Calculated properties

Crystal	Symmetry	Case	Theory	Result
TiHfNiAu	P4mm	-	optB88-vdW	density of states within about 0.2 eV of the Fermi level 0.657 states/eV per atom; mean Fermi velocity 3.315 10⁵ m/s
Zr2RhGe	P21/m	-	r²SCAN+rVV10	density of states within about 0.2 eV of the Fermi level 0.782 states/eV per atom
SbGa3N2As2	P3m1	-	DFT (PBEsol)	density of states within about 0.2 eV of the Fermi level 0.222 states/eV per atom
Y2Ni2Te	P-6m2	+2% biaxial strain in the (0001) plane, other dimensions held	v2-sregTM	density of states within about 0.2 eV of the Fermi level 1.166 states/eV per atom
V2S3Te	P3m1	on the lattice of Ge2S3Te	DFT-LDA	density of states within about 0.2 eV of the Fermi level 0.841 states/eV per atom; spin polarisation near the Fermi level 9.23 %; largest spin moment on one atom 0.817 μB
MgGe5	P-62m	-	r2SCAN meta-GGA	density of states within about 0.2 eV of the Fermi level 0.415 states/eV per atom
WZrTe4	R3m	-	r2SCAN meta-GGA	density of states within about 0.2 eV of the Fermi level 0.232 states/eV per atom
MgIr4Zn2Ga	P4/mmm	-	WC	density of states within about 0.2 eV of the Fermi level 0.591 states/eV per atom